DFT results

## Mn6CN2 (space group P-31m), neutral N(i), 27-atom cell, from the pure elements
DFT-LDA results
remark: doubtful: it includes the strain energy of another functional's geometry
defect formation enthalpy ΔHf: -0.95 eV